Simulation summary

K3SO2 [P3] / rSCAN (remark: doubtful: it includes the strain energy of another functional's geometry) / E_mix (ref. KS and KO, both P-62m) -26.29 meV per atom
Cu2CdSnO4 [C2/m] / GGA-PBEsol / lattice constant a 11.75 angstrom / b lattice parameter 3.253 angstrom / c 5.906 angstrom / D_calc 6.318 g/cm^3 / average nearest-neighbor distance ⟨d_NN⟩ 1.910 angstrom / conventional unit-cell parameter β 100.5 degrees
CoNi3Si8 [Pmmm] / GGA-PBE / N(E) within ~0.4 eV of E_F 0.185 states/eV per atom
CoNiGeSi3, (11-20) slab, film thickness ~8 Å / DFT-LDA / N(E) within ~0.2 eV of E_F 0.448 states/eV per atom
R8 Ge [R-3], neutral Ge vacancy (site 1 of 2), under +1% of biaxial strain in the (0001) plane, 32-atom cell, from the pure elements / GGA-PBE / formation energy 1.29 eV
VMoN2(11-20) slab [P-6m2], 6.9 Å slab / GGA-PBEsol / N(E) within ~0.2 eV of E_F 0.562 states/eV per atom
ordered GeS0.5Se0.5 [P21/m], atomically thin sheet, 2-layer / HSE06@PBE / electron affinity (EA) 3.28 eV
In3P2Sb(100) slab [I-4m2], 8.6 Å slab / GGA-PBE / ionization potential 4.59 eV